First-principles data

* Hf3GeO8 in P-43m, -2% biaxial strain in the (111) plane: DFT-PBE mean electron effective mass 1.43 m_e
* Al3PAsSb in P3m1, at 4 GPa: PET-MAD-S 1.6 (machine-learned potential) volume 22.8 Å³/atom
* zinc blende copper(I) chloride in F4̄3m: DFT-PBEsol calculated smallest direct gap 0.396 eV; vs experiment: band gap 3.31 eV
* monoclinic MoW₂Nb₂ in C2/m, (001)-plane biaxial strain: -2%: DFT (LDA) density of states within about 0.2 eV of the Fermi level 0.507 states/eV per atom, energy relative to the unstrained cell 14.34 meV/atom, mean in-plane stress, positive in tension -7.026 GPa
* WSSe, sheet: PW91 (remark: doubtful) ionization energy 5.13 eV
* InS in C2/m, +1% biaxial strain in the (001) plane: r²SCAN+rVV10 mean electron effective mass 0.30 m_e; vs experiment: unstrained InS (orthorhombic, Pnnm): electron mass 0.4 m_e
* trigonal lanthanum scandate in P3m1: DFT-r2SCAN mean electron effective mass 1.02 m_e
* rhombohedral cesium dichloroiodide in R3̄m, strained +1.5% in shear between [0001] and [11̄00]: MACE-MPA-0 (machine-learned potential) (remark: without LO-TO splitting) highest zone-center phonon frequency 258 cm-1
* monoclinic sodium chromite in C2/m, (001)-plane biaxial strain: -3%: mBJ net magnetic moment 0.00 μB/atom
* HfTaAlC in P-3m1, P-3m1 order with 17% unlike pairs: PET-OMAD-S (machine-learned potential) formation energy -0.65 eV/atom
* tetragonal ZnMg₂O₃ in I4/mmm, (001)-plane biaxial strain: +1.5%: DFT-PBEsol energy relative to the unstrained cell 3.566 meV/atom, mean in-plane stress, positive in tension 4.117 GPa
* RhPd in P4/mmm, -2.4% uniaxial strain along [110]: SCAN density of states within about 0.2 eV of the Fermi level 1.668 states/eV per atom, mean Fermi velocity 3.709 10⁵ m/s, energy relative to the unstrained cell 5.511 meV/atom, uniaxial stress, positive in tension -4.584 GPa
* monoclinic WNb in P2₁/m: DFT-PBE formation energy -0.05 eV/atom
* wurtzite ZnO in P63mc, at 8 GPa: DFT-PBEsol (remark: doubtful) mean electronic relative permittivity 5.408; vs experiment: ZnO (P63mc) at ambient pressure: electronic permittivity 3.72
* tetragonal indium monoselenide in I4/mcm: DFT-PBEsol volume 26.5 Å³/atom
* hexagonal HfMo₃S₈ in P6̄m2: DFT (LDA) formation energy -1.24 eV/atom